Simulation summary

Mg2Al3Si5 [P4/mmm]; DFT (r2SCAN); hyperbolic bandwidth: 0.13 eV; C* (CIE L*C*h): 9; L* value: 88; CIELAB a*: 0.00; b*: -9; minimum plasma frequency over polarization directions: 7.03 eV
LiIn<sub>3</sub>GaP<sub>3</sub>TeS [Imm2, orthorhombic], (001) facet; r2SCAN+rVV10; γ<sub>surf</sub>: 0.51 J m⁻²
LuCuO<sub>2</sub> [P6<sub>3</sub>/mmc, hexagonal]; r2SCAN+U; density: 7.74 g/cc; energy above the lowest-energy combination of other phases: 24 meV atom⁻¹
ScHfN2 [R-3m]; DFT (r2SCAN); atomic volume: 11.4 Å^3/atom
Hf2TiPt3Zn3 [Pnma]; r2SCAN, with independent particles; k<sub>film</sub>(193 nm): 2.16; optical constant n of the film at a wavelength of 193 nm: 1.63; thickness for OD 3 at 193 nm: 50 nm
Mg<sub>3</sub>VS<sub>4</sub> [Pm-3m, cubic]; DFT (r2SCAN); bulk elastic modulus: 82 GPa
Y<sub>3</sub>AgCuAuTe<sub>6</sub> [P3m1, trigonal]; hybrid DFT (HSE06); ΔE<sub>f</sub>: -1.09 eV per atom
W<sub>2</sub>Mn<sub>3</sub>Os [P6<sub>3</sub>/mmc, hexagonal]; DFT (r2SCAN); ΔE<sub>f</sub>: 0.05 eV per atom
Rh<sub>2</sub>Zr<sub>2</sub>O<sub>7</sub> [Fd-3m, cubic]; DFT (r2SCAN); calculated E<sub>g</sub> (direct): 1.68 eV
MgAl<sub>2</sub>Te<sub>4</sub> [I-4, tetragonal]; r2SCAN+rVV10; κ<sub>L</sub> along the highest-κ direction at 300 K (r2SCAN, BTE): 6.09 W/(m K)
Sc3AlB8 [P6/mmm]; DFT (r2SCAN); atomic volume: 9.6 Å^3/atom
ordered In<sub>0.8</sub>Ga<sub>0.2</sub>N [P4<sub>2</sub>/mnm, tetragonal], gap: HSE06, wavelength: 193, period: 100, width: 30, height: 170; r2SCAN+rVV10 with the gap of HSE06, with independent particles; optical constant n of the film at a wavelength of 193 nm: 2.21; k<sub>film</sub>(193 nm): 1.15
TlBiO2 [P4mm]; hybrid DFT (HSE06); calculated E<sub>g</sub> (direct): 2.58 eV
half-Heusler ZrPtSn, temperature: 300, bands: hse06, carriers: holes, doping: 19; r2SCAN's bands fitted to HSE06's (with spin-orbit coupling); E<sub>g</sub> used (HSE06+SOC): 1.18 eV
SbAs3O6 [R3c]; DFT (r2SCAN); magnetic moment: 0.00 μB/atom
RhTiSbO6 [P42nm]; r2SCAN+U; atomic volume: 10.9 Å^3/atom
WSe<sub>2</sub> [P6<sub>3</sub>/mmc, hexagonal]; HSE06+D3; calculated band gap E<sub>g</sub>: 1.21 eV; vs experiment: band gap = 1.16 eV (single crystal, indirect, photocurrent spectroscopy)
BiFeO<sub>3</sub> [P4mm, tetragonal]; r2SCAN+U; density: 7.83 g/cc; energy above the lowest-energy combination of other phases: 19 meV atom⁻¹; vs experiment: BiFeO3 (perovskite, R3c): density = 8.331 g/cm³ (from unit-cell volume)
PdHfO<sub>4</sub> [Imma, orthorhombic]; hybrid DFT (HSE06); calculated band gap E<sub>g</sub>: 2.20 eV
ZnAl<sub>2</sub>TiN<sub>4</sub> [Pmn2<sub>1</sub>, orthorhombic]; DFT (r2SCAN) (remark: without LO-TO splitting); highest Γ-point phonon frequency: 788 1/cm
Zn<sub>2</sub>SnS<sub>4</sub> [I-42m, tetragonal]; DFT (r2SCAN); shear modulus: 25 GPa; Young's modulus E: 62 GPa
Ti3NbC2N2 [R-3m], (01-18) surface; DFT (r2SCAN); γ<sub>surf</sub>: 1.55 J m⁻²
Ca<sub>2</sub>Nb<sub>2</sub>O<sub>7</sub> [Pna2<sub>1</sub>, orthorhombic]; DFT (r2SCAN); density: 4.39 g/cc; energy above the lowest-energy combination of other phases: 40 meV atom⁻¹; crystal binding energy relative to isolated atoms: 6.52 eV per atom; vs experiment: Ca2Nb2O7 (P21): density = 4.39 g/cm³
ordered Ba<sub>0.2</sub>Sr<sub>0.8</sub>O [C2/m, monoclinic]; DFT (r2SCAN); magnetic moment: 0.00 μB/atom